{"compound": "rhombohedral Hf3 Ir2 Ti3", "space_group": "R32", "method": "HISS", "volume per atom [Å^3/atom]": 17.4}
{"compound": "rhombohedral Co9 Mo1 Ta2", "space_group": "R3m", "method": "PBEsol", "volume per atom [Å^3/atom]": 11.4}